{"formula": "NiAl (nickel monoaluminide)", "sg": "Pm-3m, no. 221", "case": "glide on (110) with slip vector 1/2[1-11]", "xc": "r²SCAN", "remark": "not checked against measurements", "unstable stacking fault energy γ_usf with relaxation only normal to the slip plane [mJ/m²]": 941, "position of the unstable stacking fault as a fraction of the slip vector (normal relaxation only)": 0.6, "theoretical shear strength from the maximum slope of the γ-surface slip path, with relaxation only perpendicular to the slip plane [GPa]": 10.57, "generalized stacking fault energy (GSFE) at the end of the slip path, relaxed only normal to the fault plane [mJ/m²]": 793}
{"formula": "Si (silicon)", "sg": "Fd-3m, no. 227", "case": "glide on (111) with slip vector 1/2[1-10], shuffle set, 3% tensile strain normal to the slip plane, including work against the constant normal stress", "xc": "PBEsol on r2SCAN geometries", "remark": "not checked against measurements", "unstable stacking-fault energy, also relaxed sideways [mJ/m²]": 1467}
{"formula": "InSb (indium antimonide)", "sg": "F-43m, no. 216", "case": "glide on (111) with slip vector 1/2[1-10], slip between the widely spaced atomic planes (shuffle)", "xc": "PBEsol on r2SCAN geometries", "remark": "not checked against measurements", "unstable stacking-fault energy, also relaxed sideways [mJ/m²]": 545}
{"formula": "GaAs (gallium arsenide)", "sg": "F-43m, no. 216", "case": "glide on (111) with slip vector 1/2[1-10], shuffle plane, 2% in-plane biaxial compression", "xc": "PBEsol on r2SCAN geometries", "remark": "not checked against measurements", "unstable stacking-fault energy, also relaxed sideways [mJ/m²]": 998}
{"formula": "GaSb (gallium antimonide)", "sg": "F-43m, no. 216", "case": "glide on (111) with slip vector 1/2[1-10], shuffle plane, n-type with a carrier density of 10×10²⁰ cm⁻³", "xc": "PBEsol on r2SCAN geometries", "remark": "not checked against measurements", "unstable stacking fault energy γ_usf with relaxation only normal to the slip plane [mJ/m²]": 646}
{"formula": "RhAl", "sg": "Pm-3m", "case": "slip by 1/2[1-11] on (110)", "xc": "RPBE on r2SCAN geometries", "remark": "not checked against measurements; the energy rises all the way to the end", "unstable stacking fault energy γ_usf with relaxation only normal to the slip plane [mJ/m²]": 1131}
{"formula": "Re", "sg": "P63/mmc", "case": "slip by 1/3[1-100] on (0001), under 2% tensile biaxial strain in the plane", "xc": "PBEsol on r2SCAN geometries", "remark": "not checked against measurements", "unstable stacking fault energy γ_usf with relaxation only normal to the slip plane [mJ/m²]": 681, "generalized stacking fault energy (GSFE) at the end of the slip path, relaxed only normal to the fault plane [mJ/m²]": 219}
{"formula": "AlSb (aluminum antimonide)", "sg": "F-43m, no. 216", "case": "glide on (111) with slip vector 1/2[1-10], shuffle plane, 2% in-plane biaxial compression", "xc": "PBEsol on r2SCAN geometries", "remark": "not checked against measurements", "unstable stacking-fault energy, also relaxed sideways [mJ/m²]": 665}
{"formula": "ZnSe (zinc selenide)", "sg": "F-43m, no. 216", "case": "glide on (111) with slip vector 1/2[1-10], shuffle plane, p-type with a carrier density of 10×10²⁰ cm⁻³", "xc": "LDA on r2SCAN geometries", "remark": "not checked against measurements", "unstable stacking fault energy γ_usf with relaxation only normal to the slip plane [mJ/m²]": 833}
{"formula": "Pd (palladium)", "sg": "Fm-3m, no. 225", "case": "glide on (001) with slip vector 1/2[110]", "xc": "PBEsol on r2SCAN geometries", "remark": "not checked against measurements", "unstable stacking fault energy γ_usf with relaxation only normal to the slip plane [mJ/m²]": 828}
{"formula": "Ag (silver)", "sg": "Fm-3m, no. 225", "case": "glide on (111) with slip vector 1/6[11-2], ε_⊥ = −3% (tension positive), energies as enthalpies at the resulting constant normal stress", "xc": "LDA on r2SCAN geometries", "remark": "not checked against measurements", "unstable stacking fault energy γ_usf with relaxation only normal to the slip plane [mJ/m²]": 173, "generalized stacking fault energy (GSFE) at the end of the slip path, relaxed only normal to the fault plane [mJ/m²]": 34.9}
{"formula": "InN (indium nitride)", "sg": "P6_3mc, no. 186", "case": "glide on (10-10) with slip vector 1/3[-12-10], interlayer gap 2.04 Å at the cut, equibiaxial compressive strain of 2% within the slip plane", "xc": "PBEsol on r2SCAN geometries", "remark": "not checked against measurements", "unstable stacking fault energy γ_usf with relaxation only normal to the slip plane [mJ/m²]": 1214}
{"formula": "CdTe (cadmium telluride)", "sg": "F-43m, no. 216", "case": "glide on (111) with slip vector 1/2[1-10], shuffle plane, n-type with a carrier density of 10×10²⁰ cm⁻³", "xc": "LDA on r2SCAN geometries", "remark": "not checked against measurements", "unstable stacking fault energy γ_usf with relaxation only normal to the slip plane [mJ/m²]": 339}
{"formula": "Ge (germanium)", "sg": "Fd-3m, no. 227", "case": "glide on (111) with slip vector 1/2[1-10], shuffle plane, p-type with a carrier density of 2×10²⁰ cm⁻³", "xc": "PBEsol on r2SCAN geometries", "remark": "not checked against measurements", "unstable stacking fault energy γ_usf with relaxation only normal to the slip plane [mJ/m²]": 1205}
{"formula": "TiC (titanium carbide)", "sg": "Fm-3m, no. 225", "case": "glide on (111) with slip vector 1/2[1-10]", "xc": "LDA on r2SCAN geometries", "remark": "not checked against measurements", "unstable stacking-fault energy, also relaxed sideways [mJ/m²]": 3053}
{"formula": "SiC", "sg": "P63mc", "case": "slip by 1/3[1-100] on (0001), 6H polytype, in the glide set, with 10×10²⁰ free electrons per cm³", "xc": "PBEsol on r2SCAN geometries", "remark": "not checked against measurements", "unstable stacking fault energy γ_usf with relaxation only normal to the slip plane [mJ/m²]": 2925, "generalized stacking fault energy (GSFE) at the end of the slip path, relaxed only normal to the fault plane [mJ/m²]": -22.0}
{"formula": "CoAl (cobalt aluminide)", "sg": "Pm-3m, no. 221", "case": "slip on (110) with slip vector [001], biaxially stretched by 2% in the plane", "xc": "r²SCAN", "remark": "not checked against measurements", "unstable stacking fault energy γ_usf with relaxation only normal to the slip plane [mJ/m²]": 2184, "position of the unstable stacking fault as a fraction of the slip vector (normal relaxation only)": 0.5, "theoretical shear strength from the maximum slope of the γ-surface slip path, with relaxation only perpendicular to the slip plane [GPa]": 23.90}
{"formula": "MoSi2 (molybdenum disilicide)", "sg": "I4/mmm, no. 139", "case": "slip on (011) with slip vector [100], glide-plane interlayer distance 0.95 Å, compressed 3% perpendicular to the slip plane, enthalpy at that constant normal stress", "xc": "RPBE on r2SCAN geometries", "remark": "not checked against measurements", "unstable stacking fault energy γ_usf with relaxation only normal to the slip plane [mJ/m²]": 2310}
{"formula": "Co1 Sn1", "sg": "P6/mmm, no. 191", "case": "slip on (01-10) with slip vector [0001], slip between atomic layers separated by 1.51 Å", "xc": "LDA on r2SCAN geometries", "remark": "not checked against measurements", "unstable stacking fault energy γ_usf with relaxation only normal to the slip plane [mJ/m²]": 1968}
{"formula": "GaP (gallium phosphide)", "sg": "F-43m, no. 216", "case": "glide on (111) with slip vector 1/2[1-10], shuffle set, 3% compressive strain normal to the slip plane, including work against the constant normal stress", "xc": "PBEsol on r2SCAN geometries", "remark": "not checked against measurements", "unstable stacking-fault energy, also relaxed sideways [mJ/m²]": 1211}
{"formula": "BN (boron nitride)", "sg": "P6_3mc, no. 186", "case": "glide on (10-10) with slip vector 1/3[-12-10], slip between atomic layers separated by 1.47 Å", "xc": "r²SCAN", "remark": "not checked against measurements; the true top may lie between two points", "unstable stacking-fault energy, also relaxed sideways [mJ/m²]": 4050, "u_max/u_slip on the γ-line, relaxed both normal to the plane and sideways": 0.5}
{"formula": "AlAs (aluminum arsenide)", "sg": "F-43m, no. 216", "case": "glide on (111) with slip vector 1/6[11-2], glide set, 3% compressive strain normal to the slip plane, including the work done against the constant normal stress", "xc": "HSE06 on r2SCAN geometries", "remark": "not checked against measurements", "unstable stacking fault energy γ_usf with relaxation only normal to the slip plane [mJ/m²]": 1478, "generalized stacking fault energy (GSFE) at the end of the slip path, relaxed only normal to the fault plane [mJ/m²]": 33.8}
{"formula": "Au1 Cu3", "sg": "Pm-3m, no. 221", "case": "glide on (111) with slip vector 1/2[1-10], slip between atomic layers separated by 2.16 Å", "xc": "LDA on r2SCAN geometries", "remark": "not checked against measurements", "unstable stacking fault energy γ_usf with relaxation only normal to the slip plane [mJ/m²]": 586, "generalized stacking fault energy (GSFE) at the end of the slip path, relaxed only normal to the fault plane [mJ/m²]": 156}
{"formula": "Ru (ruthenium)", "sg": "P6_3/mmc, no. 194", "case": "glide on (11-22) with slip vector 1/3[-1-123]", "xc": "RPBE on r2SCAN geometries", "remark": "not checked against measurements", "unstable stacking fault energy γ_usf with relaxation only normal to the slip plane [mJ/m²]": 2259}